First-principles data

| Formula | Symmetry | Case | Theory | Remark | Result |
|---|---|---|---|---|---|
| monoclinic HfO2 | P21/c, monoclinic | vacancy-Si pair (VO–SiHf), charge +1, spin 1/2, on the O site with 3 Hf at a mean 2.08 Å, about C1 symmetry, nucleus: Hf with 6 O at 2.02 to 2.24 Å, with the most spin | DD-PBE0 on HSE06 geometries | this charge is never the stable one | net spin on the atom (in its Voronoi cell) 0.317 electrons |
| c-Si | - | In on a lattice site (InSi), charge 0, spin 1/2, about Cs symmetry, nucleus: Si with 4 Si at 2.34 to 2.36 Å, 6.16 Å from the atom with the most spin | r2SCAN on HSE06 geometries | the cell is far too small for this state | net spin on the atom (in its Voronoi cell) 0.017 electrons |
| alpha-quartz SiO2 | P3221 | As on Si's site next to F on O's site, charge +1, spin 1/2, about C1 symmetry, nucleus: F with 1 Si at 1.58 Å, part of the defect, 2.97 Å from the atom with the most spin | PBEsol on HSE06 geometries | this charge is never the stable one | net spin on the atom (in its Voronoi cell) 0.002 electrons |
| 4H-SiC | P63mc | Ti on Si's site next to a vacancy of C, 4H polytype, charge +1, spin 1/2, on the hexagonal site of C and the quasi-cubic site of Si, about Cs symmetry, nucleus: Si with 3 C at 1.85 to 1.88 Å, 3.0 Å from the atom with the most spin, mean of 2 alike | DD-PBE0 on HSE06 geometries | - | net spin on the atom (in its Voronoi cell) 0.062 electrons |
| beta-Si3N4 | - | N self-interstitial (N_i), charge 0, spin 1/2, about Cs symmetry, nucleus: Si with 4 N at 1.72 to 1.74 Å, 4.25 Å from the atom with the most spin, mean of 2 alike | HSE06 | - | net spin on the atom (in its Voronoi cell) 0.003 electrons; net s spin on the atom (in its PAW sphere) 0.001 electrons; net p spin on the atom (in its PAW sphere) 0.002 electrons |